Calculated properties

compound	symmetry	functional	remark	formation energy [eV per atom]
Mn2RuC6As6	P-31m	DFT-PBEsol	not the ground state	1.40
tetragonal Rh8Ge	No. 139	PET-OMat-S (machine-learned potential)	-	-0.07